DFT results

| Formula | Symmetry | experimental value | Functional | Result |
|---|---|---|---|---|
| inverse spinel magnesium gallate | Imma, no. 74 | MgGa2O4 (spinel, Fd-3m): thermal conductivity = 16.26 W/(m K) (single crystal, 298 K) | Slack's formula on r2SCAN's elastic constants | Slack-model lattice thermal conductivity κL at room temperature 13.5 W m-1 K-1 |
| LaRu2Si2N(1 0 3) surface | I4/mmm, no. 139 | - | r2SCAN meta-GGA | surface formation energy 1.82 J m⁻² |